Simulation summary

Formula; Space group; Functional; Result
La₃YTe₄F₄; P2/m, no. 10; PET-MAD-S 1.6 (machine-learned potential); bulk modulus 56 GPa
Ti₂W; I4/mmm, no. 139; r²SCAN+SOC; volume 17 Å³/atom